1. Cu₄OS [No. 215], (110)-oriented surface, t_film = 6.4 Å: PBEsol surface energy σ 0.66 J/m2
2. CoCu₃ [No. 123], (110)-oriented surface, t_film = 7.0 Å: MEAM (force field) surface energy σ 1.52 J/m2
3. sodium lutetium sulfide [No. 166], (11-20)-oriented surface, t_film = 5.7 Å: PBE+D3 (remark: doubtful: it includes the strain energy of another functional's geometry) surface energy σ 1.27 J/m2
4. TiTaSiGe [No. 59], (100)-oriented surface, t_film = 5.4 Å: MACE-MPA-0 (machine-learned potential) surface energy σ 1.89 J/m2
5. InAl₂AsSb₂ [No. 156], (11-20)-oriented surface, t_film = 6.6 Å: LDA (remark: doubtful: it includes the strain energy of another functional's geometry) surface energy σ 0.67 J/m2
6. HfSiS [No. 129], (100)-oriented surface, t_film = 8.8 Å: RPBE (remark: doubtful: it includes the strain energy of another functional's geometry) surface energy σ 1.40 J/m2
7. InGaSb₂ [No. 156], (11-20)-oriented surface, t_film = 6.8 Å: r²SCAN+D4 (remark: doubtful: it includes the strain energy of another functional's geometry) surface energy σ 0.51 J/m2
8. Ba2YNbO6 [Fm-3m], (110) surface, 6.0 Å film: PBE surface energy σ 1.11 J/m2
9. anhydrite II (anhydrous calcium sulfate), (100)-oriented surface, t_film = 3.5 Å: r2SCAN surface energy σ 0.43 J/m2
10. rutile-type silicon(IV) oxide, (001)-oriented surface, t_film = 4.0 Å: revPBE (remark: doubtful: it includes the strain energy of another functional's geometry) surface energy σ 2.56 J/m2 [experiment: SiO2 (amorphous): mean surface energy = 0.259 J/m² (296 K, surface in air, HF solution calorimetry)]
11. Mg₂Cu [No. 70], (010)-oriented surface, t_film = 6.7 Å: PET-MAD-S 1.6 (machine-learned potential) surface energy σ 1.13 J/m2
12. CoFe [Cmmm], (010) surface, 8.0 Å film: PET-OMat-S (machine-learned potential) surface energy σ 2.30 J/m2
13. ScInN₂ [No. 166], (11-20)-oriented surface, t_film = 8.1 Å: PET-OMat-S (machine-learned potential) surface energy σ 1.93 J/m2
14. TiTaSi₂ [No. 166], (11-20)-oriented surface, t_film = 3.6 Å: rev-vdW-DF2 (remark: doubtful: it includes the strain energy of another functional's geometry) surface energy σ 1.99 J/m2
15. SrIn₂SbP [No. 186], (11-20)-oriented surface, t_film = 4.4 Å: MACE-MPA-0 (machine-learned potential) surface energy σ 0.42 J/m2
16. InAlGaAs₃ [No. 20], (110)-oriented surface, t_film = 16.5 Å: PET-OMAD-S (machine-learned potential) surface energy σ 1.10 J/m2
17. W₂MoGe₂Si₄ [No. 44], (010)-oriented surface, t_film = 14.7 Å: PBE surface energy σ 2.17 J/m2
18. Al₂BP₃ [No. 119], (100)-oriented surface, t_film = 7.2 Å: PET-OMAD-S (machine-learned potential) surface energy σ 1.01 J/m2
19. CuSi₂N₃ [No. 36], (110)-oriented surface, t_film = 4.7 Å: r2SCAN surface energy σ 1.67 J/m2
20. β-potassium bismuth disulfide, (11-20)-oriented surface, t_film = 12.3 Å: PBE (remark: doubtful: it includes the strain energy of another functional's geometry) surface energy σ 0.30 J/m2
21. MgZnO₂ [No. 123], (110)-oriented surface, t_film = 6.4 Å: PBE surface energy σ 0.72 J/m2
22. Hf₂Ti₂NbN₅ [No. 44], (010)-oriented surface, t_film = 4.4 Å: PBEsol surface energy σ 1.58 J/m2
23. LaOBiTe₂ [No. 129], (110)-oriented surface, t_film = 4.2 Å: PBEsol (remark: doubtful: the cells may differ in a second way, such as a distortion that only some of them made, so their differences needn't come from the stated change) surface energy σ 0.35 J/m2
24. Pt₂Si₃ [No. 194], (0001)-oriented surface, t_film = 18.0 Å: PBEsol surface energy σ 1.34 J/m2